DFT results

Formula & Space group & System & Method & Remark & Cleaving energy [J m-2] \\
\hline
rhombohedral CrCl$_{3}$ & - & freestanding sheet, 1-layer slab & r2SCAN+rVV10 & - & 0.21 \\
low-temperature CrI$_{3}$ & - & freestanding sheet, 2 monolayers & r2SCAN+rVV10 & - & 0.24 \\
SnZnTe2 & P63mc & sheet, 3 layers & r2SCAN+D3(BJ) & - & 0.38 \\
Si$_{2}$Te$_{2}$I & P-1, No. 2 & freestanding sheet, 2 monolayers & r2SCAN+D3(BJ) & - & 0.19 \\
aluminum selenide (Al$_{2}$Se$_{5}$) & C2/m, No. 12 & freestanding sheet, 1-layer slab & r2SCAN+D3(BJ) & - & 0.28 \\
ZrHf$_{2}$S$_{3}$Se$_{3}$ & P31m, No. 157 & freestanding sheet, 1-layer slab & rVV10 & - & 0.37 \\
magnesium telluride (MgTe) & R-3m, No. 166 & freestanding sheet, 2 monolayers & LDA & - & 0.13 \\
NbSn3S8 & C2/m & sheet, 2 layers & optB88-vdW & doubtful: the cells may differ in a second way, such as a distortion that only some of them made, so their differences needn't come from the stated change & 0.38 \\